Formula  Space group  Functional  Distance to the next valence band [eV]
triclinic C18H14N4O2  #2  r2SCAN+rVV10  0.01
cubic perovskite CsMgF3  -  r²SCAN  0.00
trigonal La2PH3  #164  r²SCAN  0.32
BaLaCuTeSeS  Pnma  r2SCAN+rVV10  0.01
C24H16Cl4Hg2N6  P-1  r2SCAN+rVV10  0.02
orthorhombic ScNbCo2Sb2  #31  r²SCAN  0.13
orthorhombic Ba3CrN4  #61  r²SCAN  0.00
orthorhombic AgZnF3  #63  r²SCAN  0.00
orthorhombic Ba2MgBiAs  #36  r2SCAN+rVV10  0.37
tetragonal Cs2CdSnSe4  #121  r2SCAN+rVV10  0.00
triclinic C10H15Cl  #2  r2SCAN+rVV10  0.00
Ba3Sc2O5Se  P4/mmm  r²SCAN  0.00
BaGaSbS4  P21/m  r2SCAN+rVV10  0.02
CsScV2S7  C2  r2SCAN+rVV10  0.06
cubic Rb2LiDyBr6  #225  r2SCAN+rVV10  0.00
monoclinic CsNdP4O12  #14  r²SCAN  0.00
orthorhombic BaPb2Se3  #71  r2SCAN+rVV10  0.36
tetragonal CaAgInF6  #102  r²SCAN  0.00
orthorhombic K2AgCuCl4  #74  r2SCAN+rVV10  0.00
BaCd2Sb2  P-3m1  r2SCAN+rVV10  0.00
tetragonal SmAgS2  #96  r²SCAN  0.00
hexagonal Ba7H12I2  #174  r²SCAN  0.00
monoclinic Ag2Mg3Cl8  #12  r²SCAN  0.31
trigonal Ba5Pt2O9  #150  r²SCAN  0.01